First-principles data

Task: estimate the binary-encounter-Bethe (BEB) theory on Hartree-Fock orbitals with an ωB97M-V threshold result for gaseous Co(PF3)2 (name: bis(trifluorophosphine)cobalt) (remark: not checked against measurements; its ionization threshold is unsure; Hartree-Fock's electronic state may differ from DFT's).
Answer: k$_{ion}$ (Maxwellian electrons, k$_{BT}$ = 2 eV) 4e-16 m³/s, k$_{ion}$ (Maxwellian electrons, k$_{BT}$ = 3 eV) 2.1e-15 m³/s, k$_{ion}$ (Maxwellian electrons, k$_{BT}$ = 5 eV) 1.1e-14 m³/s and k$_{ion}$ (Maxwellian electrons, k$_{BT}$ = 10 eV) 6.2e-14 m³/s

Task: estimate the r²SCAN+rVV10 result for the reaction Mo(NtBu)2(NMe2)2 → Mo(NtBu)2(NMe2)* + NMe2* (Mo(NtBu)2(NMe2)2 = bis(tert-butylimido)bis(dimethylamido)molybdenum) at a full inhibitor layer of (dimethylamino)trimethylsilane (bound by SiMe3(NMe2) → SiC5H14N* + ½ H2; 2.0 per nm²) on bare Mo(110) (1.54 nm² cell) (remark: the inhibitors move aside, over an unknown barrier).
Answer: Bader charge of the reacting N atom at the transition state -1.16 e

Q: What does transition-state theory with Eckart tunneling on r²SCAN-D4//ωB97X-D3(BJ) give for the gas-phase reaction Si(CH3)3(NHSi(CH3)3) + Si(NH2)(OSiH3)3 → Si(CH3)3(NHSi(OSiH3)3) + Si(CH3)3(NH2) (second reactant: a molecular model of an amino group on oxide; surface modeled: silicon oxynitride) (remark: not checked against measurements)?
A: The base-10 logarithm of the limiting high-pressure rate constant k$_{∞}$ in cm³ molecule⁻¹ s⁻¹ at 100 °C is -37.0, the base-10 logarithm of the limiting high-pressure rate constant k$_{∞}$ in cm³ molecule⁻¹ s⁻¹ at 200 °C is -33.1, the base-10 logarithm of the limiting high-pressure rate constant k$_{∞}$ in cm³ molecule⁻¹ s⁻¹ at 300 °C is -30.6 and the base-10 logarithm of the limiting high-pressure rate constant k$_{∞}$ in cm³ molecule⁻¹ s⁻¹ at 400 °C is -28.8.

Task: estimate the r²SCAN+rVV10 result for a single Cu atom adsorbed at the B step edge (triangular microfacet) of Rh(111) (remark: this method missed its lab check on metal adatoms; the slab's magnetism may be an artefact).
Answer: atomic adsorption energy at the ascending step edge, relative to the free atom (negative if bound) -4.146 eV

Task: estimate the HSE06 on r²SCAN+rVV10 geometries result for layered hexagonal Al$_{0.67}$Sc$_{0.33}$N doped with 2.08 cat% In, held flat (unstressed, disorder represented by a single Al$_{31}$Sc$_{16}$InN$_{48}$ quasirandom cell) (remark: this method missed its lab check).
Answer: calculated electronic band gap (counting any defect levels) 2.81 eV

Task: estimate the RPBE//rev-vdW-DF2 result for the ligand-loss step Sc(cyclo[C(CH$_{2}$)CHCHCHCH])(ad) → cyclo[C(CH$_{2}$)CHCHCHCH](ad) + Sc(ad) on the Al/Sc-terminated (111) facet of Al$_{3}$Sc (remark: this method puts whole depositions too far uphill).
Answer: reaction energy for separately adsorbed reactants and products 1.44 eV

Task: estimate the transition-state theory on HSE06-D3(BJ)//r²SCAN+rVV10 result for the etch step (*N)SiF3 + HF(g) + NH3(g) → *NH + NH3(g) + SiF4(g) (HF breaking the last Si-N back bond, with NH3 as the proton's relay; once the site has reacted with 2 HF) on β-Si3N4(0001) with 6.0 OH and 6.0 NH per nm² (1.50 nm² cell) (remark: r2SCAN+rVV10 missed its lab check on barriers; a lower adsorbed state, with the proton already passed, may exist; a proton is already shared or passed in the adsorbed state; the surface is metastable, as it has a lower form).
Answer: log10 k (k in s⁻¹, reaction from the adsorbed state, 25 °C) -9.8, log10 k (k in s⁻¹, reaction from the adsorbed state, 250 °C) -0.3 and log10 k (k in s⁻¹, reaction from the adsorbed state, 600 °C) 4.8

Task: estimate the r²SCAN+rVV10 result for In adatom on a freestanding InSe monolayer (remark: depends on the cell's size; not checked against measurements).
Answer: energy of formation when neutral, from solid indium 1.32 eV, formation energy in charge state 0 with the chemical potentials at the In-rich limit 1.32 eV and formation energy in charge state 0 with the chemical potentials at the Se-rich limit 2.52 eV

Task: estimate the transition-state theory on r²SCAN+rVV10 result for the reaction Si-CH3 + HF → Si-F + CH4 of one molecule with one Si-CH3 bond in porous low-k organosilicate glass (SiCOH) with two methyl groups per three Si atoms (simulated as Si$_{27}$C$_{18}$O$_{45}$H$_{54}$) (for one representative 1.84 Å Si–C bond, attacked Si coordinated by 3 O and 1 C, leaving C by 3 H and 1 Si, at 110°, 111° and 112° to the breaking bond) (remark: not checked against measurements; the glass is a bond-switching model; no tunnelling or back reaction).
Answer: log10 of the attempt frequency in s⁻¹ at 25 °C, including the zero-point energy factor 13.2, log10 rate coefficient (s⁻¹, molecule already at the bond, 400 °C) -1.9, log10(r/s⁻¹) for the per-bond rate r at 400 °C and an equilibrium gas pressure of 1 bar -5.0, log10 of the attempt frequency in s⁻¹ at 400 °C, including the zero-point energy factor 12.3, log10 rate coefficient (s⁻¹, molecule already at the bond, 900 °C) 3.8 and log10(r/s⁻¹) for the per-bond rate r at 900 °C and an equilibrium gas pressure of 1 bar -0.5

Q: What does r²SCAN give for a Ga atom (bonded to 4 O; 3.46 Å from the defect) at an O vacancy (charge 0; the missing O was bonded to 2 In and 1 Zn; nearest metals Zn at 1.7 Å, In at 1.8 Å, In at 2.2 Å, Zn at 2.7 Å and Zn at 3.1 Å) in a-InGaZnO$_{4}$ (remark: such values missed their lab check; a learned potential made the glass)?
A: The C_Q(⁷¹Ga) is 13.4 MHz and the asymmetry parameter of the nuclear quadrupole interaction is 0.80.

Q: What does r²SCAN+rVV10 give for clean alpha-phase Al$_{2}$O$_{3}$(0001) substrate after HCOOH adsorption (molecular adsorption, coverage 0.73 nm⁻²) (remark: at best metastable, as a reacted form is lower in r2SCAN+rVV10)?
A: The minimum O-Al distance between adsorbate O and surface Al is 1.90 Å, the largest change in carbon-oxygen bond length on adsorption is -0.036 Å, the largest change in carbon-hydrogen bond length on adsorption is -0.003 Å and the largest change in oxygen-hydrogen bond length on adsorption is 0.002 Å.

Q: What does r²SCAN+rVV10 give for aminated monoclinic HfO2(001), with 3.8 bridging NH2 and 3.8 bridging OH per nm², after adsorbing 5.7 HF per nm² (1.05 nm² cell) (remark: a rebuilt layer, which a real surface needn't reach; from a provisional projection; the starting surface has a lower form)?
A: The baseline mean ICOHP per surviving O–Hf back bond, prior to modification, surface O that goes on to bond 1 added H is -6.40 eV and the final-state average ICOHP of the unbroken back bonds to Hf of surface O atoms having 1 added H neighbours is -4.58 eV.

Task: estimate the RPBE//r²SCAN+rVV10 result for the etch reaction ScF3(s) + 3 HCl(g) → ScCl3(g) + 3 HF(g) of bulk ScF3 (space group Pm-3m) (remark: only r2SCAN+rVV10 has a lab check's verdict).
Answer: total reaction energy per atom removed 2.99 eV

Task: estimate the rev-vdW-DF2 with HSE06 band edges result for the Ni$_{\mathrm{i}}$ defect in In$_{3}$AlAs$_{4}$ (space group P-43m) (atomically ordered alloy, each species in equilibrium with its pure elemental phase) (remark: a lower state may be missing; not checked against measurements).
Answer: formation energy with the Fermi level at midgap 1.30 eV and equilibrium charge state for a mid-gap Fermi level 0.00 e

Task: estimate the HSE06 result for interstitial H near the interface of amorphous HfO2 on amorphous In3GaZn2O8 (3.0 Å into the amorphous In3GaZn2O8 from interface 1, bonded to 1 O at charge +1, bonded to 1 Hf + 1 Zn at charge -1) (remark: one site in one model; its depth differs with its charge).
Answer: spin-only total magnetic moment of the supercell, charge state -1 0.00 Bohr magnetons, shortest bond length of the H atom, to Zn, charge state -1 1.658 Å and atomic charge of H in the intrinsic atomic orbital basis, charge state -1 -0.47 e

Task: estimate the RPBE//r²SCAN+rVV10 result for the etch step (*O)3Si(OH) + HCl(g) → (*O)2SiCl(OH) + *OH (HCl breaking the Si-O back bond) on amorphous SiO2 with 1.4 free OH per nm² (at the Si that starts bonded to O at 1.62, O at 1.64, O at 1.64 and O at 1.66 Å, whose 1.66 Å bond breaks, 1.45 nm² cell) (remark: r2SCAN+rVV10 missed its lab check on barriers; one patch of a glass that a learned potential made; one site of one small amorphous model; other bonds change too; the surface is metastable, as it has a lower form).
Answer: activation energy E$_{a}$ with respect to the adsorbed reactant state 1.04 eV, TS energy relative to isolated reactants 1.17 eV, reverse barrier height 2.14 eV and overall forward barrier (maximum energy rise between any two states in reaction order) 1.17 eV

Task: estimate the PBE0-D3(BJ)//ωB97X-D3(BJ) result for gaseous MoO2EtCl (name: chloro(ethyl)dioxomolybdenum) (remark: not checked against measurements).
Answer: vertical ionization potential 10.51 eV, AIE 9.80 eV, vertical electron affinity (VEA) 1.47 eV, adiabatic electron affinity E$_{ea}$ 2.10 eV and negative-ion vertical detachment energy 2.58 eV

Q: What does PBE0-D3(BJ)//ωB97X-D3(BJ) give for the gas-phase dissociative electron attachment e⁻ + ZnEt(tBu) → Zn(tBu) + C2H5⁻ (remark: not checked against measurements)?
A: The thermochemical threshold E$_{th}$(0 K) is 2.92 eV.

Task: estimate the PBEsol result for cation-deficient wurtzite Al$_{0.75}$Sc$_{0.25}$N with 2.08% of cation sites vacant to compensate Zr on 6.25% of cation sites ((0001)-oriented film at 0% biaxial strain, single Al$_{32}$Sc$_{12}$Zr$_{3}$N$_{48}$ special quasirandom structure, monodomain) (remark: not checked against measurements).
Answer: stress-form piezoelectric constant (e33) 2.91 C/m², stress-form piezoelectric constant (e31) -0.71 C/m², stress-form piezoelectric constant (e15) -0.22 C/m² and e$_{31}$,eff of a substrate-clamped thin film -2.60 C/m²

Q: What does CCSD(T)//ωB97X-D3(BJ) give for the gas-phase ion-pair formation e⁻ + InMe2(NHMe) → InMe2⁻ + NHMe⁺ (rearranged) + e⁻ (remark: not checked against measurements)?
A: The thermochemical threshold E$_{th}$(0 K) is 7.66 eV.

Q: What does scalar-relativistic r²SCAN give for an isolated pair of neutral Na and W atoms (lowest electronic state found)?
A: The energy of the second-lowest electron configuration found relative to the lowest at r = 0.25 Å is 0.77 eV, the energy of the second-lowest electron configuration found relative to the lowest at r = 0.3 Å is 0.58 eV, the energy of the second-lowest electron configuration found relative to the lowest at r = 0.35 Å is 0.82 eV, the energy of the second-lowest electron configuration found relative to the lowest at r = 0.6 Å is 0.09 eV, the energy of the second-lowest electron configuration found relative to the lowest at r = 0.7 Å is 0.53 eV and the energy of the second-lowest electron configuration found relative to the lowest at r = 0.8 Å is 0.13 eV.

Task: estimate the ωB97M-V//ωB97X-D3(BJ) result for gaseous Ru(CO)2(PH3) (name: dicarbonyl(phosphine)ruthenium).
Answer: Ru 4d weight in the excess-electron MO of the relaxed anion 41 %, C 2p weight in the excess-electron MO of the relaxed anion 18 %, Ru 5s weight in the excess-electron MO of the relaxed anion 10 %, P 3p weight in the excess-electron MO of the relaxed anion 9 %, O 2p weight in the excess-electron MO of the relaxed anion 7 % and P 3s weight in the excess-electron MO of the relaxed anion 5 %

Q: What does B2GP-PLYP-D3(BJ)//ωB97X-D3(BJ) give for the gas-phase dissociative ionization e⁻ + Ru(CO)2(CNMe) → Ru(CO)(CNMe) + CO⁺ + 2 e⁻ (CNMe: methyl isocyanide) (remark: not checked against measurements; a ground state's spin is unsure)?
A: The thermochemical threshold E$_{th}$(0 K) is 15.96 eV.

Q: What does ωB97M-V//PBE0-D3(BJ) in PySCF give for the gas-phase reaction Si(NMe2)(OMe)3 → Si(NMe2)(OMe)2 + OMe (remark: not checked against measurements)?
A: The BDE at 298 K is 513.9 kJ/mol.

Q: What does r²SCAN+rVV10 give for the reaction Al-O + NH3 → Al-NH2 + H-O of one molecule with one Al-O bond in HfAl$_{2}$O$_{5}$ (amorphous) (at one 1.83 Å bond picked for a low transition state and for a low product, with the attacked Al bonded to 4 O, and the leaving O to 2 Al and 1 Hf at angles of 109° and 132° to the bond) (remark: barely checked against measurements; a learned potential made the glass; other bonds change too; probably about 0.2 eV too low, to judge by coupled cluster on molecules; the search is unsure in glasses with a metal)?
A: The TS energy (relative to the isolated molecule and bare glass) is 1.25 eV.

Task: estimate the ωB97X-D3(BJ) result for the prereaction adduct in the vapor-phase silylation AlH(CH$_{3}$)$_{2}$ + Si$_{2}$Cl$_{6}$ → AlH(SiCl$_{3}$)(CH$_{3}$) + SiCl$_{3}$CH$_{3}$ (2S+1 = 1).
Answer: r_Si–C (bond formed during the reaction) 4.71 Å and Mayer bond order (MBO) of the Si–C bond created during the reaction 0.00

Task: estimate the binary-encounter-Bethe (BEB) theory on Hartree-Fock orbitals with an ωB97M-V threshold result for gaseous Mo(C6H6)(CO)2 (name: (benzene)dicarbonylmolybdenum) (remark: not checked against measurements; Hartree-Fock's electronic state may differ from DFT's).
Answer: σ$_{ion}$ (total, electron impact, 50 eV) 22.3 Å², σ$_{ion}$ (total, electron impact, 70 eV) 23.7 Å², σ$_{ion}$ (total, electron impact, 100 eV) 23.3 Å², σ$_{ion}$ (total, electron impact, 200 eV) 18.8 Å², σ$_{ion}$ (total, electron impact, 500 eV) 11.2 Å² and σ$_{ion}$ (total, electron impact, 1000 eV) 6.86 Å²

Q: What does r²SCAN give for cation-deficient rocksalt AlN with 6.25% Zr and 2.08% compensating vacancies on the cation sublattice (unstressed, disorder represented by a single Al$_{44}$Zr$_{3}$N$_{48}$ quasirandom cell) (remark: the same calculation in r2SCAN+rVV10 missed its lab check)?
A: The total energy difference with respect to the wurtzite phase is 290.6 meV per formula unit.

Q: What does PBEsol + Landauer transport give for Ni at the Σ7 (321)[-111] symmetric tilt grain boundary in bcc W (substituting for W, 5.32 solute atoms per nm²) (remark: the same calculation in r2SCAN missed its lab check on pure metals' clean boundaries; the solute changed the boundary's structure; may not be converged)?
A: The solute contribution to the specific grain boundary resistance is 0.29 fΩ m², the Sharvin-corrected specific resistance is 1.39 fΩ m², the mean probability of electron backscattering at the interface is 55.9 % and the specific Landauer conductance (per unit area) is 0.4026 ×10¹⁵ S/m².

Q: What does r²SCAN+rVV10 give for Rh grown pseudomorphically on Cu(110) (1 ML thick)?
A: The vacuum level relative to the Fermi level is 4.88 eV, the closest film–substrate contact to Cu, first film layer is 2.55 Å, the QTAIM (Bader) charge per atom of the first layer is -0.17 e, the magnitude of the topmost atomic layer's Hirshfeld magnetic moment per atom (spin only) is 0.79 Bohr magnetons and the ε$_{d}$ − E$_{F}$ (top layer) is -1.60 eV.

Q: What does harmonic transition-state theory on RPBE//rev-vdW-DF2 give for the reaction Al(CH3CH(CH2)CH3)(acac)* → Al(acac)* + CH3CH(CH2)CH3* on Al-terminated θ-CuAl2(001) (acac: acetylacetonate) (remark: the surface itself rearranges)?
A: The lg(k$_{rev}$/s⁻¹) at 300 °C, site-normalised, unit coverages is 11.0.

Task: estimate the r²SCAN+SOC result for NiAs-type PtPb (structure optimized with r2SCAN).
Answer: product of bulk resistivity and electron mean free path for current along a, with constant mean free path 8.94 ×10⁻¹⁶ Ω m², ρ₀λ product along c (constant mean free path approximation) 17.8 ×10⁻¹⁶ Ω m² and ρ$_{0λ}$ from the directionally averaged conductivity in the constant-mean-free-path approximation 10.7 ×10⁻¹⁶ Ω m²